{"compound": "BaCuSb", "space_group": "I4_1md", "method": "r2SCAN+rVV10", "E_above_hull [meV/atom]": 40, "cohesive energy per atom [eV atom⁻¹]": 3.85, "theoretical density [g/cm3]": 6.27, "spin-orbit-corrected formation energy per atom [eV atom⁻¹]": -0.798}
{"compound": "Ni2PtGe", "space_group": "I4/mcm", "method": "r²SCAN", "real permittivity ε′ at 633 nm": -8.0, "ε″(633 nm)": 32}
{"compound": "Cs2AgVCl6", "space_group": "C2/m", "method": "r2SCAN+U+rVV10", "net magnetic moment μ [μ_B/atom]": 0.00}
{"compound": "RuSbTe", "space_group": "Pmn2_1", "method": "r²SCAN", "⟨q_Bader⟩(Ru) [e]": -0.27, "⟨q_Bader⟩(Sb) [e]": 0.31, "⟨q_Bader⟩(Te) [e]": -0.04}
{"compound": "SrLaTa2O3N3", "space_group": "P1", "method": "r²SCAN", "C44 [GPa]": 123, "C55 [GPa]": 120, "C66 [GPa]": 115, "C14 [GPa]": -2.4, "C15 [GPa]": -3.4, "C16 [GPa]": -18.8}
{"compound": "Ba2PdS3", "space_group": "Immm", "method": "r2SCAN+rVV10", "nearest-neighbour bond length d(Pd–S) [Å]": 2.37, "nearest-neighbour bond length d(Ba–S) [Å]": 3.13}
{"compound": "Cs3PrTm2Se6", "space_group": "C2/m", "method": "r2SCAN+rVV10", "E_form [eV atom⁻¹]": -2.02}
{"compound": "Tl2Cr2TiSe6", "space_group": "C2/m", "method": "r2SCAN+rVV10", "E_form [eV atom⁻¹]": -0.87}
{"compound": "TmAlB4", "space_group": "Pbam", "method": "r²SCAN", "G [GPa]": 162, "Young's modulus [GPa]": 378, "lateral contraction ratio ν": 0.17, "theoretical density [g/cm3]": 6.68, "K [GPa]": 185, "universal elastic anisotropy index": 0.71}
{"compound": "YMgInAl", "space_group": "Pmmm", "method": "r²SCAN", "DOS at EF [per eV per atom]": 0.29}
{"compound": "TaOsSb", "space_group": "F-43m", "method": "r²SCAN", "dE_g/dP [meV/GPa]": -4.8, "calculated V(dE_g/dV) [eV]": 0.99, "K [GPa]": 205}
{"compound": "CsAuI2", "space_group": "C2/m", "method": "r2SCAN+rVV10", "magnitude of the I quadrupole coupling constant [MHz]": 862, "highest ν_NQR(I) [MHz]": 258}
{"compound": "Cs2NaBi", "space_group": "P6_3/mmc", "method": "HSE", "calculated band gap [eV]": 0.60}
{"compound": "ScCmSe3", "space_group": "Cmcm", "method": "r²SCAN", "c-axis hole mass mh,c [mₑ]": 0.26, "m*h,a [mₑ]": 0.94, "effective mass of holes in the b direction [mₑ]": 1.1}
{"compound": "ordered Hf0.5Zr1.5Zn", "space_group": "P4/mmm", "method": "r²SCAN", "ε″ (interband, 3 eV)": 15, "ε″ (interband, 5 eV)": 8.7}
{"compound": "YMoN3", "space_group": "Ama2", "method": "r²SCAN", "EFG tensor eigenvalue Vzz for Y [×10²¹ V/m²]": 8.72, "quadrupole asymmetry parameter for yttrium": 0.45, "EFG tensor eigenvalue Vzz for Mo [×10²¹ V/m²]": 3.61, "quadrupole asymmetry parameter for molybdenum": 0.18, "magnitude of the Mo quadrupole coupling constant [MHz]": 1.92, "highest ν_NQR(Mo) [MHz]": 0.572}